DFT results

- (101)-oriented alpha-cristobalite SiO2 with 4.9 Q3 Si-OH surface sites per nm², band of the bend of OH bonded to Si (mixed with the Si-O stretch of OH bonded to Si; motion of the slab's own bonds; the 2nd highest in wavenumber of 3 such; one mode per cell) at the reacting site before the step Ge-O-H* + Hf(NMe2)4 → Ge-O-Hf(NMe2)3* + HNMe2 (earlier: GeCl4 binds at O-H and loses Cl as HCl, then H2O replaces the grafted group's Cl with OH, releasing HCl (three times)), computational cell 1.6 nm² in area: PBEsol (remark: such values missed their lab check in r2SCAN+rVV10) harmonic vibrational wavenumber ν̃ 1020 cm-1